Computed values

gaseous GaCl2(dmp)⁺ (doublet, cation of: dichloro(3-dimethylaminopropyl)gallium) was studied in ωB97X-D3(BJ), where its angle subtended at Ga by two Cl atoms equals 128 deg, its smallest ∠(Cl–Ga–N) equals 111 deg and its θ_max(Cl–Ga–N) equals 113 deg.